Computed values

F8KSn2V (space group P-1, #2) was studied in r2SCAN + spin-orbit coupling, where its orbital contribution to the V magnetic moment with spins oriented along [0.15 1 −0.56] equals -0.044 μ_B and its orbital contribution to the V magnetic moment with spins oriented along [1 −0.75 −0.44] equals -0.038 μ_B.
Al3Pt2Y3 (space group Pnma, #62) was studied in r2SCAN, where its Vzz at the Pt nucleus equals 15.4 ×10²¹ V/m² and its quadrupole asymmetry parameter for platinum equals 0.23.